Calculated properties

Formula & Case & Method & Remark & Result \\
\hline
oxidation of the Si–H bond in the silicon cluster model SiH(SiH3)2–H by aqueous H2O2 & 1 M etchant, +3 explicit H2O, multi-step oxidation & B3LYP-D4/C-PCM & this method missed its lab check & Gibbs energy rise at 25 °C (between the two points that set ωB97M-V's barrier) 140.6 kJ/mol \\
gaseous Ti(NH2)3⁻ & singlet, anion of: triamidotitanium & ωB97X-D3(BJ) & a ground state's spin is unsure; more diffuse functions might bind the anion more; the ion is at best metastable & zero-point energy 1.901 eV \\
a free-standing (111) film of 3 cation layers cut from polar orthorhombic (Pca21) Hf0.5Zr0.5O2 & polar axis c, Hf and Zr in alternate planes, with 4 H2O taken up on each face per 45 Å² cell & HSE06 on r2SCAN+rVV10 geometries & not checked against measurements; includes the effect of the field from its faces' net charge & excess energy per surface area (mean of both faces, relative to the crystal and free H2O at 0 K) -0.161 J/m²; energy relative to the bulk monoclinic (P21/c) phase and free H2O at 0 K -9.3 meV per cation \\
second transition state in the aqueous cleavage of the Al-N bond of [Al(OH)3-NH2]⁻ (a cluster model of AlN in an alkali) by HF & 3 further explicit waters, etchant at 1 mol/L, a path on which the metal first binds the new group; at this point: Al-N breaks & ωB97M-V/SMD//B3LYP-D4 & - & Al-N Wiberg bond order (bond to the leaving group) 0.09; intrinsic atomic orbital charge on the central Al 1.51 e; intrinsic atomic orbital charge on the leaving N -0.85 e \\
gas-phase dissociation Nb(NtBu)(NEt2)⁻ → Nb(NEt2) + NtBu⁻ & - & ωB97M-V//ωB97X-D3(BJ) & not checked against measurements; a ground state's spin is unsure; spin-contaminated & dissociation energy at 0 K 5.59 eV \\
substitutional Cu on the Al site at the Σ3 (112)[1-10] symmetric tilt grain boundary of CsCl-type IrAl & solute concentration at the boundary of 1 atom/0.88 nm² & GGA-PBEsol & not checked against measurements & segregation energy from a substitutional site in bulk IrAl (negative if bound) (most stable site) -0.11 eV \\
pristine (001) facet of C54-type TiSi2 & surface Si atom (bonded to 2 Si and 5 Ti; 2.2 Å below the surface's top heavy atom; one of 16 alike) & RPBE ΔSCF on r2SCAN+rVV10 geometries & its lab check passed, but had no case like this; the thin slab distorts; the surface is metastable, as it has a lower form & core-level Si 2p3/2 binding energy (from the Fermi level, calibrated to one measured line) 99.21 eV; core-level Si 2p3/2 binding-energy shift (relative to the substrate's own line) 0.13 eV \\
4H-carborundum & Cu substituting for Si, 4H polytype, charge 0, spin 3/2, on the hexagonal site of Si, about C3v symmetry, nucleus: C with 4 Si at 1.88 to 1.89 Å, 4.75 Å from the atom with the most spin, mean of 3 alike & r2SCAN on HSE06 geometries & - & net spin on the atom (in its Voronoi cell) 0.035 electrons \\
dried amorphous SiO2, with strained, exposed Si and 1.4 free OH per nm² & Ga atom (in C2H6Ga; bonded to 2 C, and to O of the surface) of reacted GaMe3 (split into C2H6Ga (on O) and CH3 (on Si)), coverage 0.69 per nm² & PBEsol ΔSCF on r2SCAN+rVV10 geometries & its lab check passed, but had no case like this; one small patch, and a learned potential made the glass; the surface is metastable, as it has a lower form; its calibration, in a metal, may not carry over; other products may be lower & core-level Ga 2p3/2 binding energy (from the vacuum level of the adsorbate-free surface, calibrated to one measured line) 1123.50 eV \\
gas-phase dissociative ionization e⁻ + AlMe3(NHMe2) → AlMe2(NHMe2) + CH3⁺ + 2 e⁻ & - & PBE0-D3(BJ)//ωB97X-D3(BJ) & not checked against measurements & thermochemical threshold energy at 0 K 13.51 eV \\
bare NiAl (110) substrate & F atom (bonded to 2 Al of the surface; one of 2 alike) of reacted XeF2 (split into Xe (with no bond to the surface) and 2 × F (on Al)), surface coverage 1.08 nm⁻² & r2SCAN on r2SCAN+rVV10 geometries & other products may be lower & Bader charge of F (ground state) -0.94 e; Bader charge of F (with the core hole, counting its charge) -0.16 e; adsorbate's gain of Bader electrons with the core hole (which overstates the charge transfer) 0.26 \\
w-Al0.67Sc0.33N:In with In at 12.5% of cation sites & zero stress, one Al26Sc16In6N48 special quasirandom structure (SQS) & r2SCAN+rVV10 & - & mean Bader charge of Al 2.49 e; mean Bader charge of Sc 1.89 e; mean Bader charge of In 1.53 e; mean Bader charge of N -2.17 e \\
oxygen vacancy (V_O) close to the interface between amorphous Al2O3 and amorphous In3GaZn2O8 & 0.4 Å into the amorphous In3GaZn2O8 from interface 1, total charge 0, reaction: the O vacancy + H2 → 2 H on its cations & r2SCAN meta-GGA & one path at one site in one model; not checked against measurements & energy of the initial state relative to the neutral site alone and H2 in the gas 0.32 eV; energy of the transition state relative to the neutral site alone and H2 in the gas 1.06 eV; energy of the final state relative to the neutral site alone and H2 in the gas -0.22 eV \\
gaseous Mo(OH)2Cl2 & - & PW6B95-D3(BJ)//ωB97X-D3(BJ) & the singlet is spin-contaminated, so the true gap may be twice this & energy of the singlet relative to the triplet 33.1 kJ/mol \\
Cu2O(100) model of Cu native oxide (5.6 bridging OH nm⁻²) compared with the methylated amorphous SiO2 model of SiOCH (2.8 Si-CH3 nm⁻², 1.4 OH nm⁻²) & initial uptake of bis(ethylcyclopentadienyl)ruthenium with no inhibitor, at 10 Pa precursor & transition-state theory on HSE06-D3(BJ)//r2SCAN+rVV10 (no better than guessing on published processes) & r2SCAN+rVV10 missed its lab check on sticking probabilities; first steps on ideal surfaces, not a film's selectivity; one patch of a glass that a learned potential made; the limits are for a further step that takes 1 s or no time; the slab may have a lower form; this approach missed its lab check on selectivity; uptake on SiOCH may be too high; uptake on oxidised Cu may be too high & lower limit of log10 of the uptake rate on oxidised Cu over that on SiOCH (150 °C) 10.4; upper limit of log10 of the uptake rate on oxidised Cu over that on SiOCH (150 °C) 22.8 \\
elemental silicon & substitutional Ge atom & r2SCAN with HSE06 band edges & - & only stable charge 0.00 e \\